formula; system; theory; mean distance to the nearest neighbour [Å]; height between the outermost atoms [Å]; distance from a replaced site to the nearest atom of the rest of the film [Å]
Ti (titanium); (111)-oriented film, thickness ≈ 14 Å, Mo substituted for the outermost Ti; PBE; 2.846; 11.67; 2.843